[Ziman's formula (on r²SCAN's electron-phonon coupling, with PBEsol's spin-orbit correction)] AuPt2 (P-3m1): temperature coefficient of the phonon-limited resistivity at room temperature (r2SCAN, with any spin-orbit correction) = 0.346 % per K
[Ziman's formula (on r²SCAN's electron-phonon coupling, with PBEsol's spin-orbit correction)] Zn2PtBa (Cmcm): temperature coefficient of the phonon-limited resistivity at room temperature (r2SCAN, with any spin-orbit correction) = 0.344 % per K
[Ziman's formula (on r²SCAN's electron-phonon coupling, with PBEsol's spin-orbit correction)] BiAuNa (F-43m): temperature coefficient of the phonon-limited resistivity at room temperature (r2SCAN, with any spin-orbit correction) = 0.340 % per K
[Ziman's formula (on r²SCAN's electron-phonon coupling, with PBEsol's spin-orbit correction)] Bi2PtZr6 (P-62m): temperature coefficient of the phonon-limited resistivity at room temperature (r2SCAN, with any spin-orbit correction) = 0.353 % per K
[Ziman's formula (on r²SCAN's electron-phonon coupling, with PBEsol's spin-orbit correction)] Hf3CN2 (Immm): temperature coefficient of the phonon-limited resistivity at room temperature (r2SCAN, with any spin-orbit correction) = 0.442 % per K
[Ziman's formula (on r²SCAN's electron-phonon coupling, with PBEsol's spin-orbit correction)] Ca2NiRhSn2 (Pmc21): temperature coefficient of the phonon-limited resistivity at room temperature (r2SCAN, with any spin-orbit correction) = 0.348 % per K
[Ziman's formula (on r²SCAN's electron-phonon coupling, with PBEsol's spin-orbit correction)] TaNi5Zn2 (P4/mmm), spin-orbit: if heavy: temperature coefficient of the phonon-limited resistivity at room temperature (r2SCAN, with any spin-orbit correction) = 0.370 % per K
[Ziman's formula (on r²SCAN's electron-phonon coupling, with PBEsol's spin-orbit correction)] Zr3TlN2 (P6_3/mmc): temperature coefficient of the phonon-limited resistivity at room temperature (r2SCAN, with any spin-orbit correction) = 0.399 % per K
[Ziman's formula (on r²SCAN's electron-phonon coupling, with PBEsol's spin-orbit correction)] InSnTe2 (R-3m): temperature coefficient of the phonon-limited resistivity at room temperature (r2SCAN, with any spin-orbit correction) = 0.339 % per K
[Ziman's formula (on r²SCAN's electron-phonon coupling, with PBEsol's spin-orbit correction)] NaCl-type protactinium monocarbide: temperature coefficient of the phonon-limited resistivity at room temperature (r2SCAN, with any spin-orbit correction) = 0.419 % per K
[Ziman's formula (on r²SCAN's electron-phonon coupling, with PBEsol's spin-orbit correction)] Sn4Au3Rb (P4/mmm): temperature coefficient of the phonon-limited resistivity at room temperature (r2SCAN, with any spin-orbit correction) = 0.340 % per K
[Ziman's formula (on r²SCAN's electron-phonon coupling, with PBEsol's spin-orbit correction)] V2TaC (C2/m), spin-orbit: if heavy: temperature coefficient of the phonon-limited resistivity at room temperature (r2SCAN, with any spin-orbit correction) = 0.411 % per K
[Ziman's formula (on r²SCAN's electron-phonon coupling, with PBEsol's spin-orbit correction)] CuHf5Sb3 (P6_3/mcm): temperature coefficient of the phonon-limited resistivity at room temperature (r2SCAN, with any spin-orbit correction) = 0.349 % per K
[Ziman's formula (on r²SCAN's electron-phonon coupling, with PBEsol's spin-orbit correction)] Au7Rb3 (Cmmm): temperature coefficient of the phonon-limited resistivity at room temperature (r2SCAN, with any spin-orbit correction) = 0.338 % per K
[Ziman's formula (on r²SCAN's electron-phonon coupling, with PBEsol's spin-orbit correction)] Pb2CdAs2 (R-3m): temperature coefficient of the phonon-limited resistivity at room temperature (r2SCAN, with any spin-orbit correction) = 0.341 % per K
[Ziman's formula (on r²SCAN's electron-phonon coupling, with PBEsol's spin-orbit correction)] Au3Ba2Si (Imm2), spin-orbit: if heavy: temperature coefficient of the phonon-limited resistivity at room temperature (r2SCAN, with any spin-orbit correction) = 0.351 % per K
[Ziman's formula (on r²SCAN's electron-phonon coupling, with PBEsol's spin-orbit correction)] SnCu2Th2 (Cmmm): temperature coefficient of the phonon-limited resistivity at room temperature (r2SCAN, with any spin-orbit correction) = 0.344 % per K
[Ziman's formula (on r²SCAN's electron-phonon coupling, with PBEsol's spin-orbit correction)] Th3Cu2Ge4 (C2/m): temperature coefficient of the phonon-limited resistivity at room temperature (r2SCAN, with any spin-orbit correction) = 0.350 % per K
[Ziman's formula (on r²SCAN's electron-phonon coupling, with PBEsol's spin-orbit correction)] Pt2LaCaP2 (P-6m2), spin-orbit: if heavy: temperature coefficient of the phonon-limited resistivity at room temperature (r2SCAN, with any spin-orbit correction) = 0.369 % per K
[Ziman's formula (on r²SCAN's electron-phonon coupling, with PBEsol's spin-orbit correction)] Tl2AuPd (P-3m1): temperature coefficient of the phonon-limited resistivity at room temperature (r2SCAN, with any spin-orbit correction) = 0.339 % per K
[Ziman's formula (on r²SCAN's electron-phonon coupling, with PBEsol's spin-orbit correction)] Hf4C3O (Cmmm): temperature coefficient of the phonon-limited resistivity at room temperature (r2SCAN, with any spin-orbit correction) = 0.455 % per K
[Ziman's formula (on r²SCAN's electron-phonon coupling, with PBEsol's spin-orbit correction)] Pb2Y (Cmcm): temperature coefficient of the phonon-limited resistivity at room temperature (r2SCAN, with any spin-orbit correction) = 0.338 % per K
[Ziman's formula (on r²SCAN's electron-phonon coupling, with PBEsol's spin-orbit correction)] Sc10Ge3Sb3 (P-62m): temperature coefficient of the phonon-limited resistivity at room temperature (r2SCAN, with any spin-orbit correction) = 0.368 % per K
[Ziman's formula (on r²SCAN's electron-phonon coupling, with PBEsol's spin-orbit correction)] Ta2BC (R-3m), spin-orbit: if heavy: temperature coefficient of the phonon-limited resistivity at room temperature (r2SCAN, with any spin-orbit correction) = 0.424 % per K
[Ziman's formula (on r²SCAN's electron-phonon coupling, with PBEsol's spin-orbit correction)] Zr2PbSi3 (Pmmn): temperature coefficient of the phonon-limited resistivity at room temperature (r2SCAN, with any spin-orbit correction) = 0.380 % per K
[Ziman's formula (on r²SCAN's electron-phonon coupling, with PBEsol's spin-orbit correction)] Sc5Si2Bi2 (Cmce): temperature coefficient of the phonon-limited resistivity at room temperature (r2SCAN, with any spin-orbit correction) = 0.379 % per K
[Ziman's formula (on r²SCAN's electron-phonon coupling, with PBEsol's spin-orbit correction)] C49 HfSi2 (Cmcm): temperature coefficient of the phonon-limited resistivity at room temperature (r2SCAN, with any spin-orbit correction) = 0.402 % per K
[Ziman's formula (on r²SCAN's electron-phonon coupling, with PBEsol's spin-orbit correction)] Pd7Tl (Fm-3m): temperature coefficient of the phonon-limited resistivity at room temperature (r2SCAN, with any spin-orbit correction) = 0.350 % per K
[Ziman's formula (on r²SCAN's electron-phonon coupling, with PBEsol's spin-orbit correction)] Th2NiSi3 (P-6m2): temperature coefficient of the phonon-limited resistivity at room temperature (r2SCAN, with any spin-orbit correction) = 0.392 % per K
[Ziman's formula (on r²SCAN's electron-phonon coupling, with PBEsol's spin-orbit correction)] La2Rh2Sn (C2/c): temperature coefficient of the phonon-limited resistivity at room temperature (r2SCAN, with any spin-orbit correction) = 0.342 % per K
[Ziman's formula (on r²SCAN's electron-phonon coupling, with PBEsol's spin-orbit correction)] TaScC (R-3m), spin-orbit: if heavy: temperature coefficient of the phonon-limited resistivity at room temperature (r2SCAN, with any spin-orbit correction) = 0.429 % per K
[Ziman's formula (on r²SCAN's electron-phonon coupling, with PBEsol's spin-orbit correction)] Ta5SeS (I4mm), spin-orbit: if heavy: temperature coefficient of the phonon-limited resistivity at room temperature (r2SCAN, with any spin-orbit correction) = 0.355 % per K